Calculated properties

| formula | case | theory | remark | average bond length of Sn [angstrom] |
|---|---|---|---|---|
| monoclinic (P21/c) ZrO2 with Si on 6.25% of the cation sites and Sn on 6.25% of the cation sites | stress-free, one quasi-random Zr28Si2Sn2O64 cell | r2SCAN+rVV10 | the monoclinic phase is strongly distorted; a more distorted form of the stress-free monoclinic phase is lower | 2.090 |